ordered Ge₀.₅Si₂.₅N₄ (F4̄3m), [111] axis strained uniaxially by +1.6% by GAM → volume 9 Å³/atom
ZrWC (P-62m) by LAK (remark: doubtful: it includes the strain energy of another functional's geometry) → formation energy 0.2 eV/atom